First-principles data

Formula & Space group & System & Method & Energy above the competing-phase mixture (RPBE) [meV/atom] \\
\hline
rhombohedral Mg$_{8}$Sc$_{15}$AlO$_{32}$ & #166 & compare: mixture & RPBE against the same mixture relaxed again & 23 \\
rhombohedral CaTaN$_{2}$ & #166 & compare: mixture & RPBE against the same mixture relaxed again & 65 \\
LaAg2Bi2 & Cmcm & compare: mixture & RPBE against the same mixture relaxed again & 21 \\
Heusler Au$_{2}$ZrIn & #225 & compare: mixture & RPBE against the same mixture relaxed again & 23 \\
Ti2AsTe2 & R-3m & compare: mixture & RPBE against the same mixture relaxed again & -6 \\
rhombohedral Ti$_{2}$Ta$_{4}$Al$_{7}$ & #166 & compare: mixture & RPBE against the same mixture relaxed again & 44 \\
Ba(BF4)F & Pmn21 & compare: mixture & RPBE against the same mixture relaxed again & 8 \\
rhombohedral Al$_{2}$Hf$_{5}$N$_{3}$ & #166 & compare: mixture & RPBE against the same mixture relaxed again & 13 \\
orthorhombic MoCoB & #62 & compare: mixture & RPBE against the same mixture relaxed again & -22 \\
hexagonal Sr$_{3}$Ca$_{2}$Bi$_{3}$ & #193 & compare: mixture & RPBE against the same mixture relaxed again & 9 \\
orthorhombic Ti$_{3}$B$_{3}$N & #63 & compare: mixture & RPBE against the same mixture relaxed again & 21 \\
Sr4Pd5Zn3 & P-6m2 & compare: mixture & RPBE against the same mixture relaxed again & 42 \\
Sr16Ge7O28(CO4) & P1 & compare: mixture & RPBE against the same mixture relaxed again & 29 \\
monoclinic Sc$_{5}$Se$_{6}$ & #12 & compare: mixture & RPBE against the same mixture relaxed again & -17 \\
orthorhombic TiNb$_{12}$Sn$_{3}$ & #47 & compare: mixture & RPBE against the same mixture relaxed again & -1 \\
orthorhombic TiGeSi & #63 & compare: mixture & RPBE against the same mixture relaxed again & 49 \\